DFT results

At the r²SCAN level, a neutral vacant Sn site (Vac_Sn) in TiSnO₄ in No. 109 (Sn-rich) shows a formation energy before relaxation of 13.06 eV and a change in net magnetic moment of 2 μ_B.
At the r²SCAN level, a neutral Cl vacancy in Rb2Os3O5Cl7 in C2/c (site 8f at 0.15 0.44 0.32, Cl-rich) shows a formation energy before relaxation of 2.21 eV and a change in net magnetic moment of 1 μ_B.
At the r2SCAN+rVV10 level, a neutral vacant Ta site (Vac_Ta) in K₂Ta₃Cl₉ in No. 12 (4i site at (0.39, 0, 0.13), Ta-rich conditions) shows a formation energy before relaxation of 5.64 eV and a change in net magnetic moment of 1 μ_B.
According to r²SCAN, a neutral vacant Sc site (Vac_Sc) in Sc₃Fe₂Si₃ in No. 63 (Sc-rich chemical potential, lattice site 4c, frac. coords. [0, 0.13, 0.25]) has a formation energy before relaxation of 3.53 eV and a change in net magnetic moment of 0.0 μ_B.
At the r²SCAN level, a neutral Y vacancy in YCo9Si4 in I4/mcm (Y-rich) shows a formation energy before relaxation of 5.47 eV and a change in net magnetic moment of -2.2 μ_B.
According to r²SCAN, a neutral vacant Ge site (Vac_Ge) in Pm₂Ni₃OsGe₄ in No. 115 (Ge-rich chemical potential, lattice site 1c, frac. coords. [0.5, 0.5, 0.5]) has a formation energy before relaxation of 1.92 eV and a change in the non-4f part of the net moment of 0.0 μ_B.
At the r²SCAN level, a neutral vacant Ba site (Vac_Ba) in Ba₃Zn₅In₂O₁₁ in No. 216 (Ba-rich) shows a formation energy before relaxation of 9.19 eV.
At the r2SCAN+rVV10 level, a neutral vacant Te site (Vac_Te) in Mg₄TeSe₃ in No. 160 (Te-rich) shows a formation energy before relaxation of 4.21 eV and a change in net magnetic moment of 0.0 μ_B.